DFT results

HSE12 predicts that a free-standing 2D crystal of SbSeCl [P3m1, no. 156] (layer count 2) (remark: doubtful) has an ionisation energy of 5.50 eV.
DFT-r2SCAN predicts that the (11-20) surface of CsReF<sub>6</sub> [R-3, no. 148] (slab thickness = 4.0 Å) has an ionisation energy of 5.98 eV.
r2SCAN+D3(BJ) predicts that a free-standing 2D crystal of titanium dichloride [R3m, no. 160] (layer count 3) has an ionisation energy of 4.37 eV.
r2SCAN+SOC gives the (11-20) surface of Sr<sub>2</sub>CN<sub>2</sub>F<sub>2</sub> [P-3m1, no. 164] (slab thickness = 10.0 Å) an ionisation energy of 4.06 eV.
DFT-HSE06 predicts that a (110)-oriented film of K<sub>2</sub>Li<sub>2</sub>SnTe<sub>4</sub> (thickness ≈ 9 Å, indices referred to the ordered cell, S substituted for the outermost Te) has an ionisation energy of 5.91 eV.
HISS+SOC predicts that the (100) surface of RuPS [P2<sub>1</sub>/c, no. 14] (slab thickness = 16.0 Å) has an ionisation energy of 5.85 eV.
DFT-HSE06 predicts that the (11-20) surface of ordered CaAuP<sub>0.5</sub>Sb<sub>0.5</sub> [P3m1, no. 156] (slab thickness = 4.4 Å) has an ionisation energy of 3.87 eV.
DFT-r2SCAN predicts that the (100) surface of AgCuS [Pnma] (11.9 Å film) has an ionisation energy of 3.38 eV.
DFT-HSE06 predicts that the (010) surface of ordered Hg<sub>0.5</sub>Zn<sub>0.5</sub>Se [Cm, no. 8] (slab thickness = 10.3 Å) has an ionisation energy of 6.01 eV.
DFT-HSE06 gives Mo substituting for W (next to 2 Se and 4 Te) in a sheet of W2SeTe3 (1 in 12) (remark: doubtful) an ionisation energy of 5.29 eV.
rVV10 predicts that a free-standing 2D crystal of ordered BiSbS<sub>1.5</sub>Te<sub>1.5</sub> [P2/m, no. 10] (layer count 3) has an ionisation energy of 5.32 eV.
DFT-PBEsol gives a (11-20)-oriented film of Ca<sub>2</sub>AgAuAs<sub>2</sub> (with a thickness of about 9 Å) an ionisation energy of 4.09 eV.
DFT-PBEsol gives the (001) surface of SnGe2 [I41/amd] (9.0 Å film, hydrogen-capped) an ionisation energy of 4.55 eV.
mBEEF predicts that the (100) surface of FrCdP [P4/nmm, no. 129] (slab thickness = 11.2 Å) has an ionisation energy of 3.21 eV.
HSEsol gives the (010) surface of LiMnF<sub>4</sub> [P2<sub>1</sub>/c, no. 14] (slab thickness = 4.6 Å) an ionisation energy of 9.54 eV.
DFT-r2SCAN predicts that the (100) surface of lutetium scandate [Pnma, no. 62] (slab thickness = 8.4 Å) has an ionisation energy of 6.03 eV.